Calculated properties

* a-Al₂O₃ slab with 7.2 surface OH per nm², reaction AsH3 → AsH2* + H*, 1.11 nm² supercell: HSE06-D3(BJ)//r²SCAN+rVV10 (remark: r2SCAN+rVV10 missed its lab check on barriers; one patch of a glass that a learned potential made; the slab has a lower form) activation barrier relative to the adsorbed state 2.07 eV, apparent barrier (transition state vs. separated reactants) 1.59 eV
* α-cristobalite SiO₂(101) slab with 4.9 single Si–OH groups per square nanometer of surface, reaction O-AlEt2* + H → O-AlEt(CH2CH2)* + H2 (hydrogen abstraction by a radical; following O-H* + AlEt3 → O-AlEt2* + C2H6; the grafted Al is bonded to one O and one OH of the surface), 1.63 nm² supercell: HSE06-D3(BJ)//r²SCAN+rVV10 (remark: not checked against measurements) activation energy Ea measured from the adsorbed state 0.15 eV, ΔE‡ relative to separated reactants 0.20 eV, reverse barrier from the adsorbed products 0.45 eV, maximum rise in energy from any state to a later one on the full reaction and desorption profile 0.20 eV